DFT results

1. Ta2O5 (Cmmm), (010) surface, 19.7 Å film: DFT (PBEsol) electron affinity 4.8 eV [experiment: Ta2O5 (phase not stated): electron affinity = 3.3 eV]
2. hcp Li (#194): revPBE density of states within about 0.2 eV of the Fermi level 0.463 states/eV per atom, mean Fermi velocity 8.351 10⁵ m/s
3. Hf2N2S (#194): DFT (PBE) calculated smallest direct gap 1.967 eV
4. rock salt ZnO, (001) surface plane, 10.8 Å thick: PBEsol+D3 surface energy 1.4 J/m²
5. KAgSb2S4 (C2), (100) surface, 13.6 Å film: DFT (PBEsol) electron affinity 3.5 eV
6. TiMoN2 (#187): DFT (PBEsol) lattice constant a 2.838 Å, lattice constant c 5.523 Å
7. D019 ZrNi3, neutral nickel vacancy (V_Ni), supercell of 24 atoms, under nickel-rich conditions: DFT (PBEsol) defect formation energy 1.7 eV
8. Sr2CN2Cl2 (#12), (010) surface plane, 6.3 Å thick: r2SCAN+D4 electron affinity 1.1 eV
9. Ga2AlN3 (#36), lead dopant on an aluminum site (Pb_Al), 1 out of 4: PBE+D3(BJ) (remark: doubtful: it includes the strain energy of another functional's geometry) substitution energy 6.6 eV
10. MgZnO2 (Pmn21), (100) surface, 8.3 Å film: DFT (PBE) ionization potential 5.7 eV
11. PtPd3Ge2Si2 (#6), lead dopant on a germanium site (Pb_Ge) (site 1 of 2), 12.5% Pb-doped: DFT (LDA) density of states within about 0.4 eV of the Fermi level 0.274 states/eV per atom
12. Hg2MgSeTe2 (#119), (100) surface plane, 4.6 Å thick: DFT (LDA) (remark: doubtful: it includes the strain energy of another functional's geometry) surface energy 0.3 J/m²